Computed values

At the DFT (LDA) level, Cl₂F₃GeI in Cmce (remark: doubtful) shows a conduction-band effective mass of 0.87 m0. At the AM05 level, aluminum sulfide in Imm2 shows a conduction-band effective mass of 0.39 m0. At the DFT-PBEsol level, Cu₂Ga₂S₅Zn in Cm (+2.4% biaxial strain in the (010) plane, other dimensions held) (remark: doubtful: the gap is so narrow that the bands may be inverted) shows a conduction-band effective mass of 0.10 m0. According to DFT-PBEsol, Mg2CdZn2Se5 in I-4m2 has a conduction-band effective mass of 0.12 m0. According to DFT (r2SCAN), CdZn4SeTe4 in Cm (+3.6% shear strain between [0001] and [1-100]) has a conduction-band effective mass of 0.13 m0. At the DFT-PBEsol level, NbO₈Sc₂Ta in Pnc2 (+2.4% biaxial strain in the (001) plane, other dimensions held) (remark: doubtful: the result may have an error that comes from the set-up or the analysis) shows a conduction-band effective mass of 1.16 m0. According to DFT-PBEsol, Ca₂GaNaO₄ in I4̄2m has a conduction-band effective mass of 0.39 m0. At the mTASK level, PRuSb in Pmn2₁ shows a conduction-band effective mass of 0.67 m0. At the LAK level, LiNaO₄W in I4̄ (on the lattice of NaLiCrO4) shows a conduction-band effective mass of 0.98 m0. At the HSE12 level, carbon disulfide in P4₂/mnm shows a conduction-band effective mass of 1.51 m0. According to DFT (LDA), C22H12Te4 in P-1 (remark: doubtful) has a conduction-band effective mass of 2.77 m0. According to hybrid DFT (HSE06), Rb3K2LiAs2 in R-3m (on the lattice of Rb3K2LiSb2) has a conduction-band effective mass of 0.14 m0. According to mBEEF, AlH₅Li₂ in P4/mmm has a conduction-band effective mass of 0.67 m0. According to DFT-PBEsol, thortveitite-type magnesium pyroarsenate (+2% uniaxial strain along [010]) has a conduction-band effective mass of 0.39 m0. At the DFT-PBEsol level, As₂Cs₂Pt in Cmcm (remark: doubtful) shows a conduction-band effective mass of 0.63 m0. At the HSE06+D3 level, C₄H₆N₂S₃ in P2₁/c shows a conduction-band effective mass of 2.82 m0. According to DFT-PBEsol, ZnHfO3 in R3c has a conduction-band effective mass of 0.39 m0. According to HSE06+D3(BJ), C₁₀H₁₀Br₂CdN₆O₂ in P1̄ (on the lattice of C10H10Cl2CdN6O2) (remark: doubtful) has a conduction-band effective mass of 3.61 m0. Experimentally, unstrained TiO2 (anatase, I41/amd) has an electron mass of 1 m_e (single crystal). At the r2SCAN+D3(BJ) level, titanium dioxide in I4₁/a (on the lattice of NbO2) shows a conduction-band effective mass of 1.29 m0. According to vdW-DF-cx, alpha-lead(II) oxide (+4.5% shear strain between [100] and [001]) has a conduction-band effective mass of 0.30 m0. At the DFT-PBEsol level, thallium hexafluoroantimonate in R3̄ (on the lattice of TlUF6) shows a conduction-band effective mass of 1.00 m0. At the DFT-PBEsol level, ordered W₀.₇₅Mo₀.₂₅O₃ in Pmm2 (remark: doubtful) shows a conduction-band effective mass of 0.23 m0. At the HSEsol level, SiGeO4 in I-4 shows a conduction-band effective mass of 0.53 m0. As measured, unstrained SnO2 (P42/mnm) has an electron mass of 0.3 m_e (density-of-states). At the optB88-vdW level, anatase-type tin dioxide (on the lattice of ZrO2) shows a conduction-band effective mass of 0.16 m0. At the DFT-PBEsol level, BrCa₄IN₂ in R3̄m shows a conduction-band effective mass of 0.54 m0. At the HSE12s+SOC level, SiCl2F3I in Cmce (at 0.5 GPa) shows a conduction-band effective mass of 1.52 m0. At the vdW-DF-cx level, AsGa₃In₂P₄ in Cm (at 2 GPa) shows a conduction-band effective mass of 0.08 m0. Experimentally, PbS (Fm-3m) has an electron mass of 0.1 m_e. At the GLLB-SC level, lead sulfide in P6₃mc shows a conduction-band effective mass of 0.25 m0. At the DFT (LDA) level, Cu2TiSe2Te in Imm2 (+1.5% biaxial strain in the (001) plane) shows a conduction-band effective mass of 1.14 m0. In the lab, unstrained CdS (wurtzite, P63mc) shows an electron mass of 0.205 m_e (single crystal, exciton magneto-absorption). At the hybrid DFT (HSE06) level, cadmium sulfide in P3m1 (on the lattice of HgS) shows a conduction-band effective mass of 0.17 m0. According to r2SCAN+D3(BJ), Cl₆IN in P4̄2₁m has a conduction-band effective mass of 1.53 m0. According to DFT-PBEsol, ordered Cd₀.₂₅Zn₀.₇₅O in R3̄m (remark: doubtful: the gap is so narrow that the bands may be inverted) has a conduction-band effective mass of 0.15 m0.